Calculations on orthorhombic CuBiO4 (Cmmm) (+1% equibiaxial strain in (001)) with HISS (remark: doubtful: it relaxed to a cell whose proportions differ from the given one's by over 8%) yield a lowest optical phonon at the zone centre (negative if imaginary) of -468.1 cm⁻¹.
Calculations on AgSbO2 (C2/c) with PBEsol+D3(BJ) yield a mean electron effective mass of 0.85 m_e.